Calculated properties

unsupported (100) nanosheet comprising 8 cationic layers of t-Hf0.5Zr0.5O2 (P42/nmc), indexed on a 3.6 × 3.6 × 5.2 Å cell, Hf and Zr in alternate planes, at -3% biaxial strain, bare / r2SCAN+rVV10 (remark: not checked against measurements) / energy of the bulk counterpart under the same strain above the strain-free bulk P21/c phase 123.3 meV per cation
a free-standing (111) film of 5 cation layers cut from cubic P-43m HfO2, at -6% biaxial strain, bare, held to its symmetry / r2SCAN on r2SCAN+rVV10 geometries (remark: not checked against measurements) / energy of the bulk counterpart under the same strain above the strain-free bulk P21/c phase 338.3 meV per cation
a free-standing (001) film of 6 cation layers cut from tetragonal (P42/nmc) ZrO2, indexed on a 3.6 × 3.6 × 5.2 Å cell, at +3% biaxial strain, bare, held to its symmetry / one-shot HSE06 on r2SCAN+rVV10 orbitals and geometries (remark: not checked against measurements) / energy of the bulk counterpart under the same strain above the strain-free bulk P21/c phase 217.1 meV per cation